Simulation summary

DFT-HSE06 predicts that AlKTe2 [P42/m] (biaxial ε∥ = +3%, (001) plane) has an electron effective mass of 0.75 m₀.
WC gives Ba3CdO4 [Amm2] (remark: doubtful: the gap is so narrow that the bands may be inverted) an electron effective mass of 0.24 m₀.
r2SCAN+D3(BJ) gives BaPdCl6 [R-3m] (remark: doubtful) an electron effective mass of 0.48 m₀.
r2SCAN+D3(BJ) predicts that Br2C4F6Te [C2/c] (pressure: 1.5 GPa) (remark: doubtful) has an electron effective mass of 3.03 m₀.
HLE16 predicts that Cu2S2Se2SiZn [Fmm2] (pressure: 12 GPa) (remark: doubtful) has an electron effective mass of 0.30 m₀.
BLYP predicts that AlLa4NO8Si [P21/c] has an electron effective mass of 0.80 m₀.
SCAN gives AlAsInSb [P3m1] (remark: doubtful: the gap is so narrow that the bands may be inverted) an electron effective mass of 0.04 m₀.
DFT-HSE06 gives Cu2MgO2Se2Sr2 [I4/mmm] (pressure: 4 GPa) an electron effective mass of 0.23 m₀.
mTASK gives AtI3Si [Pmn21] an electron effective mass of 2.31 m₀.
DFT-HSE06 predicts that Cd4GeO8Si [P2/m] ((010)-plane biaxial strain: +2.4%, cell clamped out of plane) has an electron effective mass of 0.21 m₀.
AM05 gives BaHfSb2O8 [P-3m1] an electron effective mass of 0.43 m₀.
DFT (LDA) predicts that C4H4GaI3N2 [P-1] (biaxial ε∥ = +1.6%, (001) plane) has an electron effective mass of 4.60 m₀.
DFT-PBEsol predicts that Mg3N4PbSr [P-1] (P1 atomic arrangement with 27% mixed pairs) (remark: doubtful: it relaxed to a cell whose proportions differ from the given one's by over 8%) has an electron effective mass of 0.12 m₀.
LAK predicts that O12Sc6W [R-3] (pressure: 3 GPa) (remark: doubtful) has an electron effective mass of 4.82 m₀.
DFT-r2SCAN predicts that AsB5P2Sb2 [R3m] (remark: doubtful: the gap is so narrow that the bands may be inverted) has an electron effective mass of 0.39 m₀.
optB88-vdW gives α-B (remark: doubtful) an electron effective mass of 1.59 m₀. As measured, B (β-rhombohedral, R-3m) has an electron mass of 4.5 m_e.
DFT-r2SCAN predicts that C10H4Cl2N2S [P-1] (pressure: 3 GPa) (remark: doubtful) has an electron effective mass of 1.80 m₀.
N12 gives Rb2CaMgSb2 [Ima2] an electron effective mass of 0.15 m₀.
DFT-HSE06 predicts that Br2HTl [I4/mcm] (under +3% shear between [110] and [001]) has an electron effective mass of 0.32 m₀.
DFT-PBEsol gives H8As2ClF [F-43m] an electron effective mass of 0.37 m₀.
LAK predicts that Ge2O8TaY [I-4m2] (+4.5% strain along the [001] axis, no transverse cell relaxation) has an electron effective mass of 1.83 m₀.
LAK gives O3Se [P-421c] (pressure: 2 GPa) an electron effective mass of 0.56 m₀.
vdW-DF-C09 predicts that wolframite-type ScTaO4 [P2/c] (+2.4% uniaxial strain along [010]) (remark: doubtful) has an electron effective mass of 1.78 m₀.
N12 gives LuO4Ta [I41/amd] an electron effective mass of 0.59 m₀.